DFT results

formula; symmetry; system; method; remark; result
CoAg3Cu2; C2/m; (100) surface, 12.3 Å film; PBEsol; -; "mean nearest-neighbor separation 2.555 angstrom; height difference between the highest and lowest nuclei in the film 10.98 angstrom; shortest interatomic distance 2.452 angstrom"
MgTl2SiSe4; I-42m; (100) surface, 4.0 Å film; PBEsol; -; electron affinity (EA) 4.61 eV
monoclinic AlAsGa5N5; No. 8; As_Ga^{0} (site 5 of 5), 36 atoms/cell; LDA; -; density of states within about 0.4 eV of the Fermi energy 0.054 states/eV per atom
tetragonal In2MgSr3 (110); No. 123; film thickness 8.6 Å; HSE06; doubtful: it includes the strain energy of another functional's geometry; surface energy 0.56 J/m^2